Calculated properties

crystal, symmetry, system, functional, result
monoclinic W4S5Se3, Cm, (100) in-plane biaxial strain of +3%, PBE+D3(BJ), maximum distance from W to its first-shell neighbors 2.559 Å; strain perpendicular to the (100) plane -1.009 %
monoclinic Mo7WN8, Cm, at 3 GPa, DFT-PBE, maximum distance from W to its first-shell neighbors 2.175 Å; volumetric change -0.889 %
monoclinic MoW7, C2/m, (001) in-plane biaxial strain of +1.2%, DFT (r2SCAN), maximum distance from W to its first-shell neighbors 2.774 Å; strain perpendicular to the (001) plane -0.938 %
monoclinic W3Ta2Ti, P2/m, (100) in-plane biaxial strain of +1.2%, DFT (r2SCAN), maximum distance from W to its first-shell neighbors 3.252 Å; strain perpendicular to the (100) plane -1.121 %
orthorhombic Mo3WTe8, Imm2, at 4.5 GPa, r2SCAN+rVV10, maximum distance from W to its first-shell neighbors 2.705 Å; volumetric change -8.478 %
WMoPt2, Pm, +3% uniaxial strain along [001], DFT (r2SCAN), maximum distance from W to its first-shell neighbors 2.978 Å; mean transverse strain ε_trans -0.936 %
monoclinic ReMoW2Te8, Pm, uniaxial [100] strain of +0.8%, PBE+D3(BJ), maximum distance from W to its first-shell neighbors 2.857 Å; mean transverse strain ε_trans -0.256 %
orthorhombic VW3S8, Imm2, uniaxial [100] strain of -0.5%, PBE+D3(BJ), maximum distance from W to its first-shell neighbors 2.408 Å; mean transverse strain ε_trans 0.083 %
sanmartinite (WZnO4), -, (100) in-plane biaxial strain of -1%, DFT-PBE, maximum distance from W to its first-shell neighbors 2.146 Å; strain perpendicular to the (100) plane 0.949 %
orthorhombic MoW2O9, Cmmm, (010) in-plane biaxial strain of -1%, DFT-PBE, maximum distance from W to its first-shell neighbors 1.916 Å; strain perpendicular to the (010) plane 0.319 %
monoclinic Mo5W3, C2, (001) in-plane biaxial strain of -2.4%, DFT (r2SCAN), maximum distance from W to its first-shell neighbors 2.797 Å; strain perpendicular to the (001) plane 2.216 %
monoclinic WNbAsP3, Cm, at 4 GPa, DFT-PBEsol, maximum distance from W to its first-shell neighbors 2.666 Å; volumetric change -2.165 %
orthorhombic MoW3O12, Cmmm, -, DFT (LDA), maximum distance from W to its first-shell neighbors 1.901 Å
orthorhombic WTe2, -, -, PBE+D3(BJ), maximum distance from W to its first-shell neighbors 2.837 Å
monoclinic MoW3S5Se3, Pm, at 2 GPa, rev-vdW-DF2, maximum distance from W to its first-shell neighbors 2.536 Å; volumetric change -3.837 %
orthorhombic Mo2W5, Fmmm, uniaxial [010] strain of +1.2%, DFT (r2SCAN), maximum distance from W to its first-shell neighbors 2.760 Å; mean transverse strain ε_trans -0.340 %